Calculated properties

HISS gives Cl_i defect in amorphous In-Ga-Zn oxide, cation ratio In:Ga:Zn = 1:3:6 (at a site where it rests at charge -1 as a chloride ion, with Cl bonded to Zn at 2.43 Å, Ga at 2.51 Å, Zn at 2.79 Å, Fermi level at the conduction band minimum, against ½Cl2) (remark: a learned potential made the glass; not checked against measurements; one site in one model) a formation energy (charge -1) of -1.40 eV.